Computed values

Compound; System; Functional; Remark; Result
a-HfO2 with an OH site density of 6.7 sites/nm²; "reaction HfCl4 → HfCl3* + Cl* at a full inhibitor layer of 1,3-dimethylimidazol-2-ylidene (bound by IMe + H* → C5H9N2*; 0.8 per nm²), 1.19 nm² periodic slab model"; HSE06-D3(BJ)//r2SCAN+rVV10; "not checked against measurements; in the adsorbed product the ligand only bridges to the surface; one patch of a glass that a learned potential made"; reaction energy (from the separated reactants to the adsorbed products) -3.23 eV
a-SiO2 with an OH site density of 4.1 sites/nm²; "reaction [C8H17O3P]H* + MoCl5 → [C8H17O3P]MoCl4* + HCl at a full inhibitor layer of octylphosphonic acid (bound by OctPO3H2 + OH* → PC8H18O3* + H2O; 4.1 per nm²), less one molecule per cell,, surface cell area 1.45 nm², p = 10 Pa"; transition-state theory on rev-vdW-DF2//r2SCAN+rVV10; "not checked against measurements; from a constrained structure, not a true saddle; one patch of a glass that a learned potential made; the products lie above the transition state; the reference layer relaxed to a lower form; the slab has a lower form; with estimated vibrations"; log10 of the rate constant of the reaction from the adsorbed state in s⁻¹ (400 °C) 2.0